DFT results

Crystal	Space group	Theory	Remark	Mixing energy relative to SnO$_{2}$ and SnS$_{2}$ in the Pa-3 structure [meV/atom]
Sn$_{4}$S$_{7}$O	#146	r²SCAN	doubtful: the cell and its end members may not have kept one structure	96.81